First-principles data

tetragonal In7PSb6 (space group #119)
functional: PET-OMAD-S (machine-learned potential)
remark: without LO-TO splitting
highest optical phonon frequency at Γ: 265 cm^-1

rhombohedral Lu2C3N6 (space group #155), biaxial ε_∥ = +0.75%, (10-10) plane
functional: HSE06
calculated VBM–CBM gap: 4.91 eV

orthorhombic ordered Mg0.75Zn0.25Se (space group #38), biaxial ε_∥ = +2%, (010) plane
functional: PBEsol
ε(0): 7.9

rhombohedral MoRu4Co (space group #146)
functional: BEEF-vdW
E_f: 0.04 eV atom⁻¹

LiNbO3-type zinc metagermanate
functional: SevenNet-l3i5 (machine-learned potential)
maximum zone-centre vibrational frequency of the computational cell: 667.6 cm^-1

ruthenium metal (Ru)
functional: MS-PBEl
calculated VBM–CBM gap: 0.00 eV
lab value: band gap 0 eV (hexagonal, a metal, no gap)

trigonal InAl2PAs2 (space group #156), uniaxial strain ε = -1% along [0001]
functional: PET-MAD-S 1.6 (machine-learned potential)
volume per atom: 23.7 Å³/atom

orthorhombic ordered Ta0.5Nb1.5Ni (space group #38)
functional: HSE06
volume per atom: 15.3 Å³/atom